First-principles data

Crystal & Method & Remark & Result & experimental value \\
\hline
Sr/InGaAs$_2$ (001) & r2SCAN with HSE06 band edges & this method failed a lab check: a barrier's change between two contacts on one III–V crystal; this method failed a lab check: a barrier's change between two nitrides or other such compounds on Si or Ge & electron barrier -0.670 eV; hole barrier 1.19 eV & - \\
tetragonal Pt$_3$Ge (101) deposited on trigonal BaSb$_2$O$_6$ (11$\bar{2}$0) & r2SCAN+rVV10 with HSE06 band edges & this method failed a lab check: a barrier's change between two metals on one substrate & electron barrier 1.78 eV; hole barrier 3.08 eV & - \\
ML WSSe (S side down) supported on TaS$_2$ & r2SCAN+rVV10 with HSE06 band edges & this method failed a lab check: a barrier's change between two contacts, against spectra & electron barrier 1.79 eV; hole barrier 0.140 eV & - \\
cubic HoRh (110) deposited on hexagonal AlN (10$\bar{1}$0) & r2SCAN+rVV10 with HSE06 band edges & this method failed a lab check: a barrier's change between two metals on one substrate; 4f levels left out & electron barrier 2.59 eV; hole barrier 3.05 eV & - \\
ML MoS$_2$ supported on Bi (0001) & r2SCAN+rVV10 with HSE06 band edges & this method failed a lab check: a barrier's change between two contacts, against spectra & electron barrier 0.211 eV; hole barrier 1.87 eV & - \\
P63/mmc Co(10-10) on Pnma SnSe(100) & r2SCAN+rVV10 with HSE06 band edges & this method failed a lab check: a barrier's change between two metals on one substrate & electron barrier -0.117 eV; hole barrier 1.10 eV & - \\
ML Sb$_2$Te$_3$ supported on Ag (100) & r2SCAN+rVV10 with HSE06 band edges & this method failed a lab check: a barrier's change between two contacts, against spectra & electron barrier -0.298 eV; hole barrier 1.03 eV & - \\
I4/mmm In(101) on F-43m ZnTe(110) & r2SCAN+rVV10 with HSE06 band edges & this method failed a lab check: a barrier's change between two metals on one substrate & electron barrier 1.21 eV; hole barrier 0.821 eV & In on ZnTe: Schottky barrier for holes 1 eV (film, 1e+18 carriers per cm³, p-type, N-doped, diode ideality factor near 2, capacitance-voltage) \\
monolayer MoSSe (S side down) on VN(100) & r2SCAN+rVV10 with HSE06 band edges & this method failed a lab check: a barrier's change between two contacts, against spectra & electron barrier 0.192 eV; hole barrier 1.76 eV & - \\
Pm-3m TmAu(100) on P42/mnm MgSb2O6(001), fit 2 & r2SCAN+rVV10 with HSE06 band edges & this method failed a lab check: a barrier's change between two metals on one substrate; 4f levels left out & electron barrier 0.0385 eV; hole barrier 3.23 eV & - \\
Co (0001) on a ZrO$_2$ (001) (baddeleyite structure) substrate & r2SCAN+rVV10 with HSE06 band edges & - & electron barrier 1.41 eV & - \\
Ti/GaP (110) & r2SCAN with HSE06 band edges & this method failed a lab check: a barrier's change between two contacts on one III–V crystal; this method failed a lab check: a barrier's change between two nitrides or other such compounds on Si or Ge & electron barrier 1.24 eV; hole barrier 0.991 eV & Ti on GaP: Schottky barrier for electrons 1.12 eV (300 K, n-type, highest reported value), Schottky barrier for holes 1.03 eV ((110) face, laterally homogeneous, image-force corrected, I/V) \\